Calculated properties

* ZrNbC (space group No. 160): LDA heat of formation -0.56 eV/atom
* TiZn (space group P4/mmm): HSE06 heat of formation -0.15 eV/atom